Calculated properties

Crystal	Symmetry	Functional	Modulus of rigidity (Hill average) [GPa]	Hill Young's modulus EH [GPa]	Second-order elastic constant C11 [GPa]	Second-order elastic constant C12 [GPa]	Second-order elastic constant C13 [GPa]	Second-order elastic constant C33 [GPa]
YSc3AlN5	R3m	MACE-MPA-0 (machine-learned potential)	131.6	321.2	369.6	113.9	84.79	419.0